Simulation summary

Q: What does HSE06 on r²SCAN geometries give for a Ga atom (bonded to 5 O; 3.39 Å from the defect) at an O vacancy holding one H (charge -1; as H on metal; the missing O was bonded to 1 In, 2 Ga and 1 Zn; nearest metals Zn at 1.5 Å, Ga at 1.8 Å, Ga at 2.1 Å, Zn at 2.6 Å and In at 3.6 Å) in amorphous indium gallium zinc oxide with an atomic ratio of In:Ga:Zn = 2:3:1 (remark: such values missed their lab check; a learned potential made the glass; metals trap two of the electrons, and in HSE06 such forms are almost never as stable as charge +1)?
A: The ⁷¹Ga QCC (C_Q) is -29.9 MHz.

Q: What does r²SCAN give for a Ga atom (bonded to 4 O; 3.23 Å from the defect) at an O vacancy holding two H (charge 0; as two H on metals; the missing O was bonded to 2 In, 1 Ga and 1 Zn; nearest metals In at 2.0 Å, Ga at 2.3 Å, In at 2.5 Å, Zn at 2.5 Å and Zn at 3.4 Å) in low-density amorphous InGaZnO₄ (4.75 g/cm³) (remark: such values missed their lab check; a learned potential made the glass)?
A: The ⁷¹Ga QCC (C_Q) is 21.2 MHz and the electric field gradient asymmetry parameter is 0.66.

Q: What does HSE06 on r²SCAN geometries give for a Ga atom (with a share of the trapped electrons; neighbours O at 1.94, 2.01 and 2.02 Å; nearest metal Zn at 2.72 Å; 1.62 Å from the defect) at an O vacancy (charge 0; the missing O was bonded to 1 Ga and 3 Zn; nearest metals Ga at 1.6 Å, Zn at 1.8 Å, Zn at 2.5 Å, Zn at 2.7 Å and Ga at 3.6 Å) in a-Ga-Zn-O (cation ratio Ga:Zn = 1:1) (remark: such values missed their lab check; a learned potential made the glass)?
A: The ⁷¹Ga QCC (C_Q) is -22.8 MHz and the electric field gradient asymmetry parameter is 0.36.

Q: What does r²SCAN with semicore states give for a Ga atom (bonded to 4 O at 1.86 to 1.91 Å) in amorphous indium gallium zinc oxide with an atomic ratio of In:Ga:Zn = 2:1:1 (pristine structure from quench run 2) (remark: such values missed their lab check; a learned potential made the glass)?
A: The ⁷¹Ga QCC (C_Q) is 23.1 MHz.

Q: What does HSE06 on r²SCAN geometries give for a Ga atom (bonded to 4 O at 1.81 to 1.89 Å) (the lower in coupling of 2 such) in amorphous indium gallium zinc oxide with an atomic ratio of In:Ga:Zn = 1:3:2 (pristine structure from quench run 4) (remark: such values missed their lab check; a learned potential made the glass; the sign means little, as η is near 1)?
A: The ⁷¹Ga QCC (C_Q) is 14.4 MHz.

Task: estimate the r²SCAN result for a Ga atom (bonded to 5 O at 1.85 to 2.22 Å) in amorphous indium gallium zinc oxide with an atomic ratio of In:Ga:Zn = 2:2:1 (pristine structure from quench run 5) (remark: such values missed their lab check; a learned potential made the glass).
Answer: ⁷¹Ga QCC (C_Q) -11.9 MHz and electric field gradient asymmetry parameter 0.81

Task: estimate the HSE06 on r²SCAN geometries result for a Ga atom (bonded to 4 O and 1 H; to 5 O without the defect; 1.90 Å from the defect) at an O vacancy holding one H (charge -1; as H on metal; the missing O was bonded to 3 Ga; nearest metals Ga at 1.8 Å, Ga at 2.0 Å, Ga at 2.3 Å, In at 2.8 Å and Ga at 2.9 Å) in amorphous In-Ga-Zn oxide (In:Ga:Zn = 1:4:1) (remark: such values missed their lab check; a learned potential made the glass; metals trap two of the electrons, and in HSE06 such forms are almost never as stable as charge +1; includes a lasting rearrangement of the glass).
Answer: ⁷¹Ga QCC (C_Q) -22.9 MHz

Q: What does r²SCAN give for a Ga atom (bonded to 4 O; 3.91 Å from the defect) at interstitial H (charge -1; as a hydroxyl; nearest metals Ga at 2.0 Å, Ga at 2.5 Å, Ga at 2.5 Å, Ga at 3.1 Å and Ga at 3.7 Å) in amorphous Ga2O3 (remark: such values missed their lab check; a learned potential made the glass; metals trap two of the electrons, and in HSE06 such forms are almost never as stable as charge +1)?
A: The ⁷¹Ga QCC (C_Q) is -19.3 MHz and the electric field gradient asymmetry parameter is 0.43.

Task: estimate the r²SCAN result for a Ga atom (bonded to 5 O; 3.25 Å from the defect) at an O vacancy holding one H (charge +1; as H on metal; the missing O was bonded to 3 Ga; nearest metals Ga at 1.9 Å, Ga at 2.4 Å, Ga at 2.6 Å, Ga at 3.0 Å and Zn at 3.3 Å) in a-Ga-Zn-O (cation ratio Ga:Zn = 2:1) (remark: such values missed their lab check; a learned potential made the glass; includes a lasting rearrangement of the glass).
Answer: ⁷¹Ga QCC (C_Q) -9.6 MHz and electric field gradient asymmetry parameter 0.41

Task: estimate the LAK on r²SCAN geometries result for a Ga atom (bonded to 4 O at 1.84 to 1.87 Å) in a-In-Ga-O (cation ratio In:Ga = 1:5) (pristine structure from quench run 1) (remark: such values missed their lab check; a learned potential made the glass).
Answer: ⁷¹Ga QCC (C_Q) -18.5 MHz

Q: What does HSE06 on r²SCAN geometries give for a Ga atom (bonded to 4 O at 1.79 to 1.90 Å) (the higher in coupling of 2 such) in amorphous In-Ga-Zn oxide (In:Ga:Zn = 1:2:1) (defect-free, quenched sample 1) (remark: such values missed their lab check; a learned potential made the glass; the sign means little, as η is near 1)?
A: The ⁷¹Ga QCC (C_Q) is 31.8 MHz.

Q: What does LAK on r²SCAN geometries give for a Ga atom (bonded to 4 O; 3.85 Å from the defect) at an O vacancy holding one H (charge +1; as H on metal; the missing O was bonded to 1 In and 3 Zn; nearest metals Zn at 1.7 Å, Zn at 1.9 Å, In at 2.2 Å, Zn at 2.5 Å and Ga at 3.6 Å) in amorphous indium gallium zinc oxide with an atomic ratio of In:Ga:Zn = 1:1:4 (remark: such values missed their lab check; a learned potential made the glass)?
A: The ⁷¹Ga QCC (C_Q) is -16.9 MHz.